First-principles data

With r2SCAN+rVV10, we obtain for a polar o-phase (Pca21) Hf0.5Zr0.5O2 (111) film with 2 layers of metal ions and vacuum on both sides (polar axis c, Hf and Zr in alternate planes, with 4 × (O replaced by 2 F) on each face per 45 Å² cell) (remark: not checked against measurements; it may have no barrier to the lower form; only metastable; the k-mesh can miss a band edge) an ionization potential of the positively poled surface of 9.43 eV, a VBM depth below the vacuum level of the negative polar face of 9.86 eV, an electron affinity (positive polarization face) of 4.97 eV, an EA of the negatively polarized surface of 5.40 eV and a calculated band gap (counting any surface states) of 4.46 eV. Calculations on a free-standing (210) slab of antipolar orthorhombic (Pbca) HfO2 with 5 cation layers (indexed on a 10.0 × 5.2 × 5.0 Å cell, bare) with one-shot HSE06 on r2SCAN+rVV10 orbitals and geometries (remark: not checked against measurements; the k-mesh can miss a band edge) yield a depth of the valence band maximum below the higher of the two surface vacuum levels of 6.29 eV, an ionisation energy on the lower-vacuum-level side of 6.20 eV, an EA (higher-vacuum-level surface) of 1.55 eV, an EA (lower-vacuum-level face) of 1.46 eV and a calculated band gap (counting any surface states) of 4.75 eV. Calculations on a polar o-phase (Pca21) ZrO2 (100) film with 7 layers of metal ions and vacuum on both sides (polar axis c, bare) with r2SCAN+rVV10 (remark: not checked against measurements; the k-mesh can miss a band edge) yield an average ionization potential of the two surfaces of 7.58 eV, an average electron affinity (EA) of the top and bottom surfaces of 3.56 eV and a calculated band gap (counting any surface states) of 4.01 eV.